First-principles data

- CdFrCl3 (Pm-3m), point defect V_Fr^×, 40-site supercell: r2SCAN meta-GGA highest spin magnetic moment among all atomic sites 0.038 μ_B
- OsRb2F2Br4 (C2/m): LDA+U highest spin magnetic moment among all atomic sites 1.404 μ_B
- glaserite-type Ru2NaRb3O8: DFT-LDA highest spin magnetic moment among all atomic sites 0.726 μ_B
- Li2FeBr4 (Cmmm): DFT (PBEsol) highest spin magnetic moment among all atomic sites 3.499 μ_B
- GdZnAsO (P4/nmm): PBEsol+SOC (remark: doubtful) highest spin magnetic moment among all atomic sites 6.720 μ_B, max. abs. orbital moment on a single atom 0.030 μ_B
- GeAl2O4 (Ama2), neutral Ge vacancy, 42-atom cell: DFT-LDA (remark: doubtful: the run may have ended in a false, metastable or unconverged electronic or spin state) highest spin magnetic moment among all atomic sites 0.000 μ_B
- Zr2FePd9 (P4/mmm), neutral C interstitial, 24-atom cell: r2SCAN+rVV10 (remark: doubtful: the result may have an error that comes from the set-up or the analysis) highest spin magnetic moment among all atomic sites 3.153 μ_B
- AlWO4 (C2/m), point defect Ge_Al, 1 in every 6 substituted: DFT (PBEsol) highest spin magnetic moment among all atomic sites 0.158 μ_B
- WMnAl2O8 (Cmmm), (100) face, d_slab = 9.3 Å: HISS highest spin magnetic moment among all atomic sites 3.604 μ_B
- Sr2CuCrO3S (P4/nmm), (100) surface, 7.7 Å film: HSE06 hybrid DFT highest spin magnetic moment among all atomic sites 2.519 μ_B
- FeCd4OSe4 (I-4): SCAN+rVV10 highest spin magnetic moment among all atomic sites 3.437 μ_B
- MoBaF6 (R-3m): BEEF-vdW highest spin magnetic moment among all atomic sites 1.715 μ_B
- CoAuNa2O4 (Amm2): optPBE-vdW (remark: not the ground state) highest spin magnetic moment among all atomic sites 1.508 μ_B
- Mn2MgCl6 (C2/m): r2SCAN meta-GGA (remark: not the ground state) highest spin magnetic moment among all atomic sites 4.567 μ_B
- IrMnLiO6 (P312), (11-20) face, d_slab = 5.0 Å: r2SCAN meta-GGA highest spin magnetic moment among all atomic sites 1.569 μ_B
- MoNbBa2O6 (Fm-3m), point defect Sc_Mo, 1 in every 4 substituted: r2SCAN meta-GGA highest spin magnetic moment among all atomic sites 1.721 μ_B